Simulation summary

At the ωB97M-V/SMD//B3LYP-D4 with no outer waters level, [Mn(C3H2O4)(OH)(H2O)3]− in water (trigonal bipyramidal, sextet, ligand bound by 1 carboxyl O; ligand, in any protonation state: malonate) shows a Mn-O(carboxyl) bond order (Wiberg) of 0.18, a Mn–OH Wiberg bond index of 0.35, a smallest Mn–O(water) Wiberg bond index (WBI) of 0.13 and a max Wiberg BO for Mn–aqua bonds of 0.17. According to HSE06 on r2SCAN geometries, molybdenum diffusing interstitially in Ta4N3 [I4/mmm, #139] (defect rock salt, vacancies ordered) (remark: not checked against measurements; a lower path may be missing; a hybrid on so coarse a k-mesh is unreliable in a metal) has an E_m (3D) of 2.62 eV. At the DD-RSH-CAM level, Rh on Ti's site in rutile TiO2 [P42/mnm] (remark: this charge state isn't settled) shows a Rh–O nearest-neighbour bond length for charge 0 of 1.95 Å, a displacement of Rh from the lattice site in charge state 0 of 0.00 Å, a Rh–O nearest-neighbour bond length for charge -1 of 2.02 Å, a displacement of Rh from the lattice site in charge state -1 of 0.00 Å, a Rh–O nearest-neighbour bond length for charge -3 of 1.99 Å and a displacement of Rh from the lattice site in charge state -3 of 0.00 Å. According to rev-vdW-DF2, an ordered monolayer of the alcohol C12H26O (R-OH → RO* + H*, R = dodecyl, H* on a surface anion) on clean wurtzite ZnO(10-10) slab (4.47 molecules per square nanometre, with 3 in the computational cell) (remark: not checked against measurements; protons moved, so the layer isn't quite the equation's product) has a monolayer formation energy per molecule from the uncoated substrate and the vapor (negative values favorable) of -2.27 eV and a reaction energy per unit area relative to the uncoated surface and gas-phase molecules (negative = favorable) of -10.2 eV/nm². At the HSE level, Ag interstitial near the amorphous HfO2/amorphous InGaZn4O7 interface (depth 3.7 Å in amorphous InGaZn4O7 measured from interface 2, bonds to 4 O in the +5 charge state and to 3 O and 3 Zn in the +1 state) (remark: one site in one model; a metastable level; the glass itself may hold the carrier; includes a wider rearrangement of the stack; the defect moves or rebonds away from this site; its depth differs with its charge; includes rebonding) shows a vertical trap level E_T − E_V(a-InGaZn4O7) for charge +2 → +1 of 2.56 eV, a lattice relaxation energy following the vertical +2 → +1 transition of 1.85 eV and an offset ΔQ of the potential energy minima in the configuration coordinate diagram, +2/+1 of 40.1 amu^½ Å. According to r2SCAN ΔSCF on HSE06 geometries, an O atom (bonded to 1 Si at 1.67 Å and 2 Hf at 2.12 to 2.31 Å; 5.3 Å from the defect's centre; 0.5 Å into the monoclinic HfO2 from the interface) at an O vacancy (charge 0; 1.9 Å into the amorphous SiO2 from the interface) in a stack of monoclinic HfO2(001)/amorphous SiO2 stack (remark: atoms' shifts narrowly missed their lab check; one small model of the interface) has an O 1s binding energy shift with respect to the average peak position within the monoclinic HfO2 without the defect of 0.98 eV. At the HSE06 on r2SCAN+rVV10 geometries level, polar orthorhombic (Pca21) HfO2 with Gd on 12.5% of the cation sites and compensating vacancies on 3.12% of the O sites ((111) epitaxial film, -2% biaxial strain, alloy modeled by one Hf28Gd4O62 SQS, polarization reversal of 32 formula units along the lowest path found without constraints) (remark: 4f levels left out) shows a computed band gap E_g (at the transition state) of 5.14 eV. According to r2SCAN+rVV10, the band of the O-H stretch of hydrogen-bonded OH bonded to Si (the highest in wavenumber of 3 such; one mode per cell) at the reacting site after the step O-SiMe3* + Sn(NMe2)4 → O-Sn(NMe2)3* + SiMe3(NMe2) (earlier: SiMe3(NMe2) binds at O-H and loses NMe2 as HNMe2) on α-cristobalite SiO2(101) surface with 4.9 single silanol groups per nm² (slab model with a cell area of 1.6 nm²) (remark: such values missed their lab check in r2SCAN+rVV10; the product may have lower forms) has a harmonic normal-mode frequency of 3599 cm^-1 and a harmonic vibrational frequency upon H-to-D isotopic substitution of 2622 cm^-1. According to DD-PBE0, oxygen interstitial in melt-quenched amorphous InGaZnO4 (270 K/ps) (site hosting a peroxide (O–O) dimer at q = 0, O neighbours Zn at 1.94, 1.98 Å, partner O neighbours Zn at 1.93 Å and In at 2.15 Å, n-type limit with E_F at the CBM, O chemical potential from ½O2) (remark: a learned potential made the glass; not checked against measurements, and a related check on crystals missed; one site in one model; includes a lasting rearrangement of the glass) has an energy required to form the defect in charge state -2 of -1.44 eV. According to rev-vdW-DF2, H transfer from adsorbed (CH3)2NNH2 to the surface, leaving adsorbed CH3N(CH2)NH2, on Rh(111) already bearing 1.9 MeCp ligands per square nanometer (periodic surface cell of 1.57 square nanometres) (remark: this method missed its lab check on clean surfaces' barriers; the clean surface's cell may differ in width) has a transition-state energy relative to that on the clean surface, both referenced to the gas phase of 0.45 eV. At the RPBE ΔSCF on r2SCAN+rVV10 geometries level, a Ta atom (bonded to 4 N, and to 2 Si of the surface) of intact adsorbed Ta(NtBu)(NEt2)3 on pristine C54 TiSi2(001) (areal coverage of 0.64 per square nanometer) (remark: its lab check passed, but had no case like this; the thin slab distorts; the surface is metastable, as it has a lower form; partly dissociated, with a bond stretched by over 18%; its calibration, in a metal, may not carry over; at best metastable, as a reacted form is lower; a bond of the surface opens; less sure for a transition metal in a compound) shows a Ta 4f7/2 binding energy (referenced to the Fermi level, calibrated to one measured line) of 23.70 eV. According to r2SCAN-D4/SMD//B3LYP-D4, the aqueous reaction HCl + Sc(OH)2(NHScF2(H2O))(H2O) → Sc(OH)2(NH2)(H2O) + ScF2Cl(H2O) (undissociated molecules at 1 mol/L in pure water, no explicit solvent) (remark: checked against only a few measurements) has a Δ_rG(25 °C) of -107.5 kJ/mol.